DFT results

| Formula | Case | Theory | Remark | Energy relative to bulk corundum (α phase, R-3c) and isolated H<sub>2</sub>O at 0 K [meV per cation] |
|---|---|---|---|---|
| isolated slab of 8 cation layers cleaved from bulk α-Al<sub>2</sub>O<sub>3</sub> (corundum, R-3c) along the (0001) plane | 3 adsorbed H<sub>2</sub>O per face per 20 Å² surface unit cell, indices based on a 4.8 × 4.8 × 13.0 Å unit cell | LDA on r2SCAN+rVV10 geometries | not checked against measurements | -240.2 |